(010)-oriented HfZrO4 surface (Pc, no. 7), slab thickness = 5.0 Å by PBEsol -> E_vac − E_CBM 3.84 eV
MgCr2O4 (I41/amd, no. 141), Ag incorporated on the Mg sublattice, site fraction 1/4 by PBEsol -> a 5.935 angstrom, unit-cell edge length c 8.270 angstrom, average bond length at the dopant site (4 nearest neighbors) 2.133 angstrom, volumetric strain based on volume per atom 2.256 %
Hf2Sn2Te3SSe4, ultrathin sheet by LDA (remark: doubtful: it includes the strain energy of another functional's geometry) -> formation energy from the elements -0.61 eV per atom
HfZrGeSi3N8 (Pm, no. 6) by PBEsol (remark: doubtful) -> hole conductivity effective mass (directional harmonic mean) 1.411 m0
CaPb3 (Pm-3m, no. 221) by r2SCAN (remark: doubtful) -> density of states within about 0.4 eV of the Fermi energy 0.423 states/eV per atom
Pd3Pt5 (I4/mmm, no. 139) by EAM (force field) -> cell volume per atom 14.8 Å^3/atom
NbMoSe3Te (P3m1, no. 156), Fe incorporated on the Nb sublattice, site fraction 1/4 by r2SCAN+rVV10 -> density of states within about 0.4 eV of the Fermi energy 0.236 states/eV per atom
(100)-oriented La3Sn7 surface (Cmmm, no. 65), slab thickness = 9.1 Å by LDA -> calculated VBM–CBM gap 0.00 eV